First-principles data

Crystal, Space group, Case, Functional, Nearest H–Ta separation [Å], Nearest H–Si separation [Å], H offset from the closest perfect-lattice Si position (a vacancy) [Å]
TaSi2, "P6222, No. 180", "one H atom captured by the Si monovacancy, 2 Ta and 2 Si around the hydrogen atom", r2SCAN, 1.93, 2.38, 1.15